Computed values

| Compound | Space group | Theory | Result |
|---|---|---|---|
| Au₂CuSr₃ | Cmcm | r²SCAN+rVV10 | volume 29 Å³/atom |
| Cu₅Mn | C2/m | r2SCAN meta-GGA | shear modulus 56 GPa; Young's modulus 149 GPa |